Calculated properties

| formula | space group | method | remark | result | expt. |
|---|---|---|---|---|---|
| BaPd2Ag3 | P6/mmm | DFT-r2SCAN | - | interband ε_2 at 3 eV 8.7; interband ε_2 at 5 eV 3.7 | - |
| Y6As3P2Se | C2/m | DFT-r2SCAN | - | shear modulus 60.3 GPa; tensile modulus 146 GPa; ν 0.21; crystal density 5.20 g/cm3; B 85.6 GPa; universal anisotropy index A^U 0.44 | - |
| WRuRhIr | Pmmm | DFT-r2SCAN | - | W-5d N(E_F) per eV per W atom 0.29; Ru-4d N(E_F) per eV per Ru atom 0.51; Rh-4d N(E_F) per eV per Rh atom 0.30; Ir-5d N(E_F) per eV per Ir atom 0.36 | - |
| LaMg4Pt | Pmma | DFT-r2SCAN | - | unscreened free-carrier plasma energy ħω_p 3.40 eV; smallest eigenvalue of the unscreened plasma frequency tensor 2.79 eV; lowest plasmon frequency 11.11 eV; −ε_1/ε_2 at 633 nm 0.75; fraction of incident sunlight absorbed by an opaque specimen 35 %; visible transmittance T_vis at a film thickness of 10 nm 31 % | - |
| azurite (Cu3(CO3)2(OH)2) | - | r2SCAN+U | - | formation energy -1.18 eV/atom | formation enthalpy = -1632 kJ/mol (azurite, 298 K) |
| CoRh4Pt5 | Pmmm | DFT-r2SCAN | metallic, and in good metals electrons carry most of the heat | B/G 2.49; longitudinal wave velocity 4.81 km/s; transverse acoustic velocity 2.46 km/s; v_m 2.76 km/s; Θ_D 338 K; minimal lattice thermal conductivity (k_min) 0.92 W/(m K) | - |
| Lu2CdSe4 | Fd-3m | r2SCAN+rVV10 | - | B/G 3.11; longitudinal wave velocity 3.65 km/s; transverse acoustic velocity 1.73 km/s; v_m 1.94 km/s; Θ_D 193 K; minimal lattice thermal conductivity (k_min) 0.44 W/(m K) | - |
| EuScIn6 | P4/mmm | DFT-r2SCAN | - | formation energy -0.45 eV/atom | - |
| WMo2Se2S4 | P3m1 | r2SCAN + SOC | - | r2SCAN band gap with spin-orbit coupling 0.47 eV | - |
| Ni3Cr2Ti(PO4)6 | R3 | r2SCAN+U | - | plasma frequency ω_p 0.29 eV; square root of the mean-square Fermi velocity 0.41 ×10⁵ m/s; resistivity–mean free path product (ρλ) 245 ×10⁻¹⁶ Ω m²; minimum plasma frequency 0.22 eV; highest plasma frequency ω_p in any direction 0.33 eV; ρ_0λ along the best axis 206 ×10⁻¹⁶ Ω m² | - |
| Zr6AuZn5 | Immm | DFT-r2SCAN | - | color coordinate L* 78; CIELAB a* -1; b* value 3; CIE 1976 a,b chroma 4 | - |
| Na3GaF6 | P21/c | DFT-r2SCAN | - | B/G 1.90; longitudinal wave velocity 5.19 km/s; transverse acoustic velocity 2.88 km/s; v_m 3.21 km/s; Θ_D 417 K; minimal lattice thermal conductivity (k_min) 1.2 W/(m K) | - |